DFT results

Q: What does PBEsol give for Hf2NaN3 in P-3m1, no. 164?
A: The bulk modulus is 143 GPa.

Q: What does a calculation of Ce³⁺'s light (r2SCAN+U ΔSCF and a learned potential's force constants) give for Y2Be2SiO7 in P21 (site: Y1)?
A: The spectral width of each of the two Ce³⁺ luminescence bands at T = 300 K is 298 meV.

Task: estimate the PBEsol result for Al2Eu3Si3O12 in Ia-3d, no. 230.
Answer: Hubbard-I f-to-conduction-band excitation energy 1.7 eV

Q: What does HSE06 give for Al17P18H3 in R3m, no. 160?
A: The calculated smallest direct gap is 2.77 eV.

Q: What does r2SCAN give for K3AuO2 in R-3c?
A: The average volume per atom is 21.9 Å3/atom.

Task: estimate the r2SCAN+rVV10 result for RuBa3O6 in P21/c, no. 14.
Answer: bulk modulus 100 GPa

Task: estimate the r2SCAN result for Ir3Fe13 in P4/mmm, no. 123.
Answer: formation energy from the elements -0.13 eV per atom

Task: estimate the r2SCAN result for the (203) surface plane of Pt3Ni2Mn in P4/mmm, no. 123.
Answer: surface energy γ 2.28 J/m^2

Task: estimate the r2SCAN+U result for WNiYO6 in Pna21, no. 33.
Answer: average volume per atom 11.3 Å3/atom

Task: estimate the PBEsol result for Y2CaO4 in Cmcm, no. 63.
Answer: calculated energy gap 3.10 eV

Q: What does r2SCAN give for PaAgKAsSe2 in Cmcm, no. 63?
A: The crystallographic density Dx is 6.16 g/cm3, the E_hull (compound itself excluded from the hull) is 41 meV/atom and the cohesive energy (E_coh) is 4.14 eV per atom.

Q: What does r2SCAN give for HfScMgN3 in Imm2, no. 44?
A: The magnetization M is 0.00 Bohr magnetons per atom.

Q: What does r2SCAN+rVV10 give for Hg2Al4SnSiAs8 in C2?
A: The magnetization M is 0.00 Bohr magnetons per atom.

Task: estimate the r2SCAN+rVV10 result for the (001) surface of HgGaGeI in Pmma.
Answer: E_vac − E_VBM 4.85 eV

Task: estimate the rev-vdW-DF2 result for ordered W0.5Mo0.5S2 in Pnma, no. 62.
Answer: magnetization M 0.00 Bohr magnetons per atom

Q: What does HSE06 give for Zn2PCl in P41212, no. 92?
A: The magnetization M is 0.00 Bohr magnetons per atom.